{"formula": "Mg diffusion along the [1-210] symmetric tilt boundary with a (10-12) boundary plane in hcp Ru", "xc": "RPBE", "remark": "the same calculation in r2SCAN missed its lab check", "migration energy of the Mg–vacancy pair on Ru sites along [1-210] [eV]": 2.43, "migration energy of the Mg–vacancy pair on Ru sites along [10-1-1] [eV]": 2.88, "migration energy of the Mg interstitial or interstitialcy along [1-210] [eV]": 1.27}